PtSi3P2(014) surface in P1, #1 (PtSi3P2 termination above PtSi3P2, from the bulk band edges) was studied in r²SCAN, where its conduction band minimum below the vacuum level equals 4.62 eV.

Bi4Sr8OF2(103) surface in I4/mmm, #139 (SrO termination above Sr, from the bulk band edges) was studied in HSE06, where its conduction band minimum below the vacuum level equals 0.90 eV.

Within r²SCAN+rVV10, the (10-11) surface of Na2Sn(OH)6 in R-3 (ending in OH over Na, from the bulk band edges) is found to have a conduction band minimum below the vacuum level of 1.37 eV.

Within r²SCAN+rVV10, CaSb2F8(110) surface in C2/m, #12 (F termination above F and Sb, from the bulk band edges) is found to have a conduction band minimum below the vacuum level of 2.29 eV.